At the PBE+U level, Cs2AgNi3F12 [R-3m] shows a volume of 16 Å³/atom.